DFT results

| compound | case | method | remark | result |
|---|---|---|---|---|
| wurtzite AlN | point defect Os_Al, charge +2, spin 1/2, about Cs symmetry, nucleus: Al with 4 N at 1.85 to 1.97 Å, 3.15 Å from the atom with the most spin, mean of 2 alike | DD-PBE0 on HSE06 geometries | - | ²⁷Al CQ 9.60 MHz; integrated spin magnetization in the atom's Voronoi volume 0.008 electrons |
| clean GaAs(001)-c(4×4)β, strained by −3.0% in its plane | neutral Zn atom on Ga's site, surface cell area 1.20 nm² | r2SCAN+rVV10 | this method missed its lab check | ΔE(9→3) for segregation between atomic layers (negative if favourable) 0.02 eV; segregation energy E(atomic layer 5) − E(atomic layer 9) 0.00 eV; ΔE_seg, 9th → 7th atomic layer (< 0 if favourable) -0.01 eV |
| low-density amorphous InGaZnO₄ (4.75 g/cm³) | In atom (bonded to 5 O; to 6 O without the defect; 2.25 Å from the defect) at an O vacancy (charge +2; the missing O was bonded to 3 In and 1 Ga; nearest metals In at 2.0 Å, In at 2.2 Å, Ga at 2.4 Å, In at 2.8 Å and Zn at 3.6 Å) | r2SCAN | such values missed their lab check, which had only other elements; a learned potential made the glass; includes a lasting rearrangement of the glass | ¹¹⁵In quadrupole coupling C_Q (eQV_zz/h) -110 MHz; quadrupole asymmetry parameter η 0.46 |
| amorphous Si₄₀O₇₀ cell representing SiOₓ at x = 1.75 | reaction Si-O + HBr → Si-Br + H-O of one molecule with one Si-O bond, for one 1.64 Å bond taken because it yields a low product, with the molecule placed alongside but not yet reacted, the attacked Si being bonded to 4 O and the leaving O to 2 Si at an angle of 128° to that bond | r2SCAN+rVV10 | the glass is a bond-switching model | net Bader charge of the silicon atom under attack 3.26 e; Bader effective charge of the departing O atom -1.63 e; Bader charge of the bromine from the molecule -0.15 e; partial charge (Bader) on the transferred H 0.17 e |